Simulation summary

| formula | symmetry | functional | result |
|---|---|---|---|
| Pt2MnHf | P4/mmm | r2SCAN | cell volume per atom 16.1 Å^3/atom |
| Zn2Sr | P6_3/mmc | r2SCAN | hyperbolic window width 0.00 eV; average interband ε₂ between 800 and 2500 nm 39 |